[PBEsol at r²SCAN's lattice] wurtzite gallium nitride, P_N defect, charge state 0, C_3v symmetry: ⟨d(P–Ga)⟩ over 4 Ga neighbors of the defect P = 2.203 Å